DFT results

r2SCAN with a full core hole predicts that a random O atom in amorphous InGaZnO₄ cooled from the melt at 3 K/ps (undefected) (remark: such values missed their lab check; a learned potential made the glass) has an O K-edge centroid scatter (1σ, 32 sites) of 0.29 eV, a spectral centroid Ec of the O K-edge absorption over 528–548 eV at 1 eV broadening, calibrated using the measured ZnO peak and averaged over the 6 sites with 2 Ga + 1 Zn coordination of 538.73 eV, a spectral centroid Ec of the O K-edge absorption over 528–548 eV at 1 eV broadening, calibrated using the measured ZnO peak and averaged over the 3 sites with 1 Ga + 2 Zn coordination of 538.79 eV, a centre of gravity of the oxygen K-edge absorption spectrum over 528–548 eV, with 1 eV broadening and calibration to the measured peak of ZnO, averaged across the 3 sites with 2 In, 1 Ga and 1 Zn as bonded neighbours of 538.39 eV, a spectral centroid Ec of the O K-edge absorption over 528–548 eV at 1 eV broadening, calibrated using the measured ZnO peak and averaged over the 3 sites with 3 In + 1 Ga coordination of 538.38 eV and a centre of gravity of the oxygen K-edge absorption spectrum over 528–548 eV, with 1 eV broadening and calibration to the measured peak of ZnO, averaged across the 3 sites with 1 In, 1 Ga and 1 Zn as bonded neighbours of 538.61 eV.
r2SCAN with a full core hole gives a random O atom in a-In–Ga–Zn–O with cation ratio In:Ga:Zn = 4:2:3 (undefected) (remark: such values missed their lab check; a learned potential made the glass) an O K-edge centroid scatter (1σ, 32 sites) of 0.25 eV, a centre of gravity of the oxygen K-edge absorption spectrum over 528–548 eV, with 1 eV broadening and calibration to the measured peak of ZnO, averaged across the 3 sites with 2 In, 1 Ga and 1 Zn as bonded neighbours of 538.58 eV, a spectral centroid Ec of the O K-edge absorption over 528–548 eV at 1 eV broadening, calibrated using the measured ZnO peak and averaged over the 3 sites with 2 In + 1 Zn coordination of 538.40 eV, a spectral centroid Ec of the O K-edge absorption over 528–548 eV at 1 eV broadening, calibrated using the measured ZnO peak and averaged over the 3 sites with 3 In + 1 Zn coordination of 538.39 eV, a spectral centroid Ec of the O K-edge absorption over 528–548 eV at 1 eV broadening, calibrated using the measured ZnO peak and averaged over the 4 sites with 1 In + 2 Ga coordination of 538.63 eV and a centre of gravity of the oxygen K-edge absorption spectrum over 528–548 eV, with 1 eV broadening and calibration to the measured peak of ZnO, averaged across the 6 sites with 1 In, 1 Ga and 1 Zn as bonded neighbours of 538.53 eV.
LAK with a full core hole on r2SCAN geometries gives a random O atom in a-In–Ga–Zn–O with cation ratio In:Ga:Zn = 3:1:1 (undefected) (remark: such values missed their lab check; a learned potential made the glass) an O K-edge centroid scatter (1σ, 32 sites) of 0.23 eV, a spectral centroid Ec of the O K-edge absorption over 528–548 eV at 1 eV broadening, calibrated using the measured ZnO peak and averaged over the 8 sites with 2 In + 1 Ga coordination of 538.40 eV, a centre of gravity of the oxygen K-edge absorption spectrum over 528–548 eV, with 1 eV broadening and calibration to the measured peak of ZnO, averaged across the 3 sites with 2 In, 1 Ga and 1 Zn as bonded neighbours of 538.58 eV, a site-averaged O K-edge XANES centroid for O coordinated by 3 In (5 sites, range 528–548 eV, broadening 1 eV, aligned to the experimental ZnO peak) of 538.13 eV, a spectral centroid Ec of the O K-edge absorption over 528–548 eV at 1 eV broadening, calibrated using the measured ZnO peak and averaged over the 7 sites with 3 In + 1 Ga coordination of 538.44 eV and a site-averaged O K-edge XANES centroid for O coordinated by 4 In (4 sites, range 528–548 eV, broadening 1 eV, aligned to the experimental ZnO peak) of 538.32 eV.